First-principles data

When SrMn3(AsO4)3 in Imma, orthorhombic is calculated with r2SCAN+U, the E_form is -2.00 eV/atom.

When C3H5F5O2S in P2_1/c, monoclinic is calculated with r2SCAN+rVV10 shifted to the HSE06 gap, the refractive index in the long-wavelength limit is 1.52, the high-frequency dielectric constant ε∞ is 2.32, the n(589 nm) is 1.53, the optical anisotropy Δn in the long-wavelength limit is 0.075, the birefringence Δn at 589 nm is 0.077 and the Abbe number (νd) is 79.

We ran DFT (r2SCAN) on MgPtSi in Pnma, orthorhombic and found that its total DOS at the Fermi energy calculated with SOC is 0.28 per eV per atom and its SOC-corrected cohesive energy is 4.59 eV/atom.

In the lab, NbS2 (phase not stated) shows a formation enthalpy of -356 kJ/mol, or -1.23 eV/atom (298.15 K). We ran r2SCAN+rVV10 on NbS2 in R-3m, rhombohedral and found that its E_form is -1.15 eV/atom.

We ran DFT (r2SCAN) on K8Na3Tl13 in R-3m, rhombohedral and found that its shear modulus μ is 10.1 GPa, its elastic modulus is 25.1 GPa, its Poisson's coefficient ν is 0.25, its density is 6.04 g/cc, its incompressibility K is 16.5 GPa and its universal anisotropy index A^U is 0.15.

We ran DFT (r2SCAN) on LuPtSi in Pnma, orthorhombic and found that its ε′(633 nm) is 2.8 and its absorptive part ε2 of the complex permittivity for 633 nm light is 14.

We ran DFT (r2SCAN) on Ba3Cu4Si4 in C2/m, monoclinic and found that its shortest Si–Si bond length is 2.38 angstrom, its shortest Cu–Si bond length is 2.42 angstrom and its shortest Ba–Cu bond length is 3.19 angstrom.

We ran DFT (r2SCAN) on BaCu2GaAl2 in Cmcm, orthorhombic and found that its D(EF) is 0.21 per eV per atom.

We ran r2SCAN+U on CaFe2Sb2(PO4)6 in R-3 and found that its magnitude of the Fe spin magnetic moment with spin-orbit coupling is 4.05 μB.

We ran DFT (r2SCAN) on CoRh2Ir2 in Immm, orthorhombic and found that its total DOS at the Fermi energy calculated with SOC is 1.09 per eV per atom and its SOC-corrected cohesive energy is 5.58 eV/atom.

When YSeS in P21/c is calculated with DFT (r2SCAN), the stiffness matrix element C46 is 1.0 GPa.

When CsCu(BF4)2 in R-3 is calculated with r2SCAN shifted to the HSE06 gap, the refractive index in the long-wavelength limit is 1.39, the high-frequency dielectric constant ε∞ is 1.94, the n(589 nm) is 1.40, the optical anisotropy Δn in the long-wavelength limit is 0.001, the birefringence Δn at 589 nm is 0.001 and the Abbe number (νd) is 100.